Calculated properties

PBEsol run on Hf1 O8 Si1 Sn2 [P2/m, No. 10], lattice parameters set to HfTi2SiO8 values finished: calculated smallest direct gap = 2.932 eV